the aqueous cleavage of the Si-N bond of Si(NH2)2(OH)-NHSiH3 (a cluster model of silicon nitride) by water, 4 further explicit waters, in pure water, associative path / B3LYP-D4/C-PCM (remark: this method missed its lab check; ωB97M-V's Si-N barriers are far below those from measured etch rates) / increase in Gibbs energy at 25 °C across the pair of points setting the barrier in ωB97M-V 61.8 kJ/mol
the reaction SiCl3OC(CH3)(CHC(CH3)(O))* → acac* + SiCl3* on Ni/Si-terminated NiSi(010) (axes b < a < c), acac: acetylacetonate / RPBE//rev-vdW-DF2 (remark: the path may rise further; may include a sideways shift of the top layer, which this method favours; only an estimate, as no saddle converged) / ETS − E(gas-phase reactant) 0.18 eV
β-Si3N4(0001) with 6.0 × 10¹⁴ NH2/cm² and 6.0 × 10¹⁴ NH/cm², etch step (*N)2(*NH)SiBr + HF(g) → (*N)2SiBrF···*NH2 (HF adding across the Si-N back bond (to *NH)), computational cell spanning 1.50 nm² in the surface plane / HSE06-D3(BJ)//r2SCAN+rVV10 with a ωB97M-V cluster correction (remark: r2SCAN+rVV10 missed its lab check on barriers; a higher saddle may lie on the way) / barrier height ΔE‡ above the adsorbed pre-reaction complex 1.70 eV
a Ga vacancy near the interface of HfO2 on GaN(0001), 3.5 Å into the GaN from interface 1, the Ga face, (0001), of GaN against HfO2, at a site bonded to 4 N, Fermi level at the VBM of GaN, against α-Ga / HSE06 (remark: one site in one model; the defect moves or rebonds away from this site; includes a wider rearrangement of the stack; not converged with the cell's size; an unsure charge correction; a hybrid's energy for a metal is a doubtful reference; not checked against measurements) / ΔHf (q = +4) 1.72 eV
c-In2O3, Zr incorporated on the In sublattice adjacent to a F interstitial defect (Zr_In–F_i), charge +1, spin 1/2, on the In site with 6 O at a mean 2.19 Å, about C1 symmetry, nucleus: F with 1 Zr at 2.09 Å, 1 In at 2.17 Å and 1 O at 2.23 Å, part of the defect, 2.23 Å from the atom with the most spin / r2SCAN on HSE06 geometries (remark: a lower, rearranged state exists; in a test radical the isotropic part was over 25% off the all-electron value) / Fermi contact hyperfine constant for ¹⁹F 149 MHz / ¹⁹F axial hyperfine parameter (A∥ − a_iso)/2 156 MHz
freestanding ZrO2 membrane with (-111) faces and 6 cation layers, derived from the monoclinic P21/c polymorph, bare 2×1 supercell of 89 Å² with 2 Y substituting for Zr and 1 O vacancy, dopants in cation layer 2 from the surface / LDA on r2SCAN+rVV10 geometries (remark: not checked against measurements; includes a move of the O vacancy to the surface) / dopant formation energy with bixbyite Y2O3 as source and monoclinic ZrO2 as sink 0.320 eV per Y / doping-induced change in the vacuum level difference (dopant-side surface minus opposite surface) -0.29 eV
amorphous In-Zn mixed oxide with a molar In-to-Zn ratio of 1:2, O atom (bonded to 1 In and 3 Zn; 3.14 Å from the defect) at an O vacancy (charge 0; the missing O was bonded to 3 Zn; nearest metals Zn at 1.5 Å, Zn at 1.7 Å, Zn at 1.7 Å, Zn at 2.9 Å and Zn at 3.2 Å) / r2SCAN (remark: not checked against measurements; a learned potential made the glass; with the core hole its sign may differ) / O 1s BE shift (initial state only) vs. mean O BE of the defect-free film 0.20 eV / O 1s BE shift (initial state only, same atom, defective minus pristine) 0.01 eV
ligand exchange reaction [Co(C3H4N2)2(H2O)4]²⁺ + C3H4N2 → [Co(C3H4N2)3(H2O)3]²⁺ + H2O in water, ligand, in any protonation state: imidazole / ωB97M-V/SMD//B3LYP-D4 with no outer waters (remark: this method missed its lab check; the method's mean absolute error on like measurements is 9.3 log units) / log10 of the stability constant at 25 °C 1.6 / standard Gibbs energy of reaction (ΔrG°) at 25 °C -9.1 kJ/mol
β-Ga2O3 (C2/m) with As on 8.33% of the Ga sites (3.2×10²¹ cm⁻³), periodic array of neutral dopants, site beside 6 O, at the undoped r2SCAN lattice, site symmetry m, no spin-orbit coupling / TASK on r2SCAN geometries (remark: not checked against measurements) / change in VBM energy due to doping, with the host atom cores as reference -0.100 eV / spectral weight PKm(k) of the valence band edge state 92 % / As-projected weight of the valence-band edge 0.1 %
ordered In0.25Al0.75As (P-43m, no. 215), H incorporated on the As sublattice (H_As), ordered phase of the alloy / r2SCAN with HSE06 band edges / ε(2+/0) − Ev 0.70 eV / Ec − ε(2+/0) 1.45 eV / ε(0/1−) − Ev 1.52 eV / Ec − ε(0/1−) 0.63 eV / ε(1−/2−) − Ev 1.80 eV / Ec − ε(1−/2−) 0.35 eV
AlAs (F-43m), In on Al's site at the Al core of the 30° Shockley partial, Burgers vector 1/6⟨112⟩, line along ⟨110⟩, glide plane (111), core structure: glide set, with its core atoms paired along the line, one defect per 16.1 Å of line / r2SCAN / nearest-neighbour distance of In in the bulk, charge state 0 2.60 angstrom / Löwdin charge of In in the bulk, charge state 0 0.29 e / relaxation volume in the bulk, charge state 0 9.7 Å³
WN (Pm-3m, no. 221), Fe dissolved, Δμi ≤ 0 and vacancy E_f ≥ 0 as the only bounds on the rich limits, no limits from other compounds / RPBE on r2SCAN geometries (remark: not checked against measurements; this route is in doubt) / Q_int (equilibrium, W-rich, from the most stable site) 6.31 eV / Q_int (equilibrium, N-rich, from the most stable site) 6.31 eV
ordinary-density a-SiO2 constructed with a bond-switching algorithm, one NO molecule, at one cell's bottleneck, in a ring of 7 Si and 7 O atoms, centred 2.3 Å from the nearest atom of the undisturbed glass, closest contact N to O 2.52 Å / r2SCAN on r2SCAN+rVV10 geometries (remark: not checked against measurements; the glass is a bond-switching model; the search can miss sites where the gas takes an electron or reacts) / permeation barrier (highest point on the lowest-barrier path through the glass, relative to the free gas) 0.95 eV / overall diffusion barrier along the optimal minimum-energy path (MEP) through the glass, referenced to the lowest-energy site 1.07 eV
amorphous phase of In-Ga-Zn-O with 2:3:1 cation stoichiometry, O atom (bonded to 3 Ga at 1.85 to 1.92 Å), quenched structure 7, no defects / r2SCAN with semicore states (remark: such values missed their lab check; a learned potential made the glass) / NQCC C_Q for ¹⁷O 6.24 MHz
w-ZnO with 2.08% S on the anion sublattice, zero stress, Zn48O47S supercell, lowest-energy unconstrained polarization switching path found for 48 formula units / LDA (remark: not checked against measurements) / ferroelectric switching barrier 63.6 meV per formula unit
(100)-oriented Si0.5Ge0.5 in the 2×1 dimer reconstruction with one chemisorbed H at every dimer atom, B atom (in BCl2; bonded to 2 Cl, and to Si of the surface) of the adsorbed product of the step Si-H* + BCl3 → Si-BCl2* + HCl, adsorbed at an areal density of 0.82/nm² / r2SCAN ΔSCF on r2SCAN+rVV10 geometries (remark: its lab check passed, but had no case like this; one random arrangement of the alloy; the product may have lower forms; less sure, as electrons probably drifted into a level that the hole pulls down) / B 1s core-level binding energy (CLBE, from the surface's pre-adsorption vacuum level, aligned to one measured peak) 195.62 eV
gas-phase oxidative addition of N2H4 to RhH(CO)3 to form RhH(NH2)2(CO)3 / CCSD(T)//ωB97X-D3(BJ) (remark: the same calculation in ωB97M-V missed its lab check on transition metals' reaction enthalpies) / ΔH of reaction at 298 K -21.8 kJ/mol
amorphous Ga2O3, Ga atom (bonded to 4 O; 3.16 Å from the defect) at an O vacancy holding one H (charge +1; as H on metal; the missing O was bonded to 3 Ga; nearest metals Ga at 1.9 Å, Ga at 1.9 Å, Ga at 2.2 Å, Ga at 3.2 Å and Ga at 3.4 Å) / r2SCAN (remark: such values missed their lab check; a learned potential made the glass) / C_Q (e²qQ/h) of ⁷¹Ga 26.2 MHz / electric field gradient asymmetry parameter 0.10
the reaction MoF6* → MoF5* + F* on Mo(110) precovered with 3.6 CH3 per nm², 1.12 nm² cell / harmonic transition-state theory on rev-vdW-DF2 (remark: this method missed its lab check on clean surfaces' barriers; it may split as it lands; the saddle is mainly another motion than the bond's breaking; may be too fast, as any rise to the separated fragments isn't counted; further bonds break past the saddle) / log10(k1/s⁻¹), forward step, T = 200 °C 6.5 / log10(k1/s⁻¹), forward step, T = 300 °C 7.6 / log10(k1/s⁻¹), forward step, T = 400 °C 8.4
GaN, Be incorporated on the Ga sublattice adjacent to Mn incorporated on the Ga sublattice (Be_Ga–Mn_Ga), charge q = -1, electron spin 2, symmetry ≈ Cs / PBEsol on HSE06 geometries / total spin population on the Be atoms 0.02 electrons / total spin population on the Ga atoms 0.14 electrons / total spin population on the Mn atoms 3.55 electrons / total spin population on the N atoms 0.29 electrons
4H-SiC/SiO2 heterostructure formed on the polar faces, O atom (bonded to 1 Si at 1.61 Å and 1 As at 1.83 Å with an angle of 114°; bonded to the added As; 3.0 Å into the amorphous SiO2 from the interface at the Si face (0001) of 4H-SiC) at a Si dangling bond (backed by three O) with As in place of the Si (charge 0; 4.7 Å into the amorphous SiO2 from the interface at the Si face (0001) of 4H-SiC) in a stack / PBEsol ΔSCF on HSE06 geometries (remark: atoms' shifts narrowly missed their lab check; one small model of the interface) / O 1s CLS vs. mean BE inside defect-free a-SiO2 -0.79 eV / O 1s initial-state shift with respect to the average binding energy in the interior of the amorphous SiO2 without the defect -0.01 eV / ΔBE(O 1s), final-state component, w.r.t. avg. BE inside defect-free a-SiO2 -0.78 eV
Mg/W co-substituted Pca2₁ Hf0.5Zr0.5O2 (Mg on 6.25% of cation sites, W on 6.25% of cation sites), fully relaxed, one Hf14Zr14Mg2W2O64 SQS, lowest unconstrained polarization switching pathway found for 32 f.u. / HSE06 on r2SCAN+rVV10 geometries / calculated band gap (at the transition state) 4.27 eV
MoOBr adsorbed on the (110) facet of Mo5Si3 with Si as the terminating layer / detailed balance with unit sticking on RPBE//rev-vdW-DF2 (remark: the same calculation in rev-vdW-DF2 missed its lab check on binding energies) / log10(kd/s⁻¹) for desorption at 200 °C -18.9 / log10(kd/s⁻¹) for desorption at 300 °C -12.3 / log10(kd/s⁻¹) for desorption at 400 °C -7.7
InAlP2 in the P-4m2 structure with 6.25% substitution of Al by Ge (6.8×10²⁰ cm⁻³), ordered-alloy model without spin-orbit coupling, periodic arrangement of neutral dopant atoms, undoped bulk r2SCAN cell dimensions / LAK on r2SCAN geometries (remark: not checked against measurements) / change in VBM energy due to doping, with the host atom cores as reference -0.014 eV / spectral weight PKm(k) of the valence band edge state 100 % / Ge-projected weight of the valence-band edge 0.4 % / minority-minus-majority spin splitting of the valence band maximum (VBM) 0.017 eV / shift of the conduction band minimum on doping, referenced to the host atomic cores -0.023 eV / Bloch spectral weight of the CB edge 99 %